{"formula": "reaction Sc(acac)3* → Sc(acac)2* + acac* on Sc/Si-terminated ScSi(010) (axes c < a < b)", "case": "acac: acetylacetonate", "xc": "rev-vdW-DF2", "remark": "the program warned about an electronic state", "Sc-O distance in the transition state (breaking bond) [Å]": 3.80, "magnitude of the transition state's imaginary frequency (rigid slab) [cm-1]": 10, "net Bader charge on the adsorbate in the transition state [e]": -2.43, "zero-point correction to the forward barrier [eV]": -0.05}